At the r2SCAN+rVV10 level, BaCu₂O₂(001)/AlP(110) shows a separation work of 1.25 J/m², a shortest nearest-neighbour distance across the interface of 1.75 angstrom and an interfacial dipole energy of -1.90 eV.
At the r2SCAN+rVV10 level, Pm-3m ScAl3(110) on Pnma YScO3(001) shows a shortest nearest-neighbour distance across the interface of 1.96 angstrom and an interfacial dipole energy of 0.00 eV.
According to r2SCAN+rVV10, Pnma SrCO3(100) on R-3m YOF(0001) has a separation work of 0.55 J/m², a shortest nearest-neighbour distance across the interface of 2.36 angstrom and an interfacial dipole energy of -0.58 eV.
At the a dielectric-dependent hybrid with spin–orbit coupling level, the junction between BaTiO3 and PbTi0.75Sn0.25O3 (substrate: PbTi0.75Sn0.25O3(001)) (remark: this method failed a lab check: barrier for electrons) shows a conduction band offset of the second layer with respect to the first layer of 0.017 eV.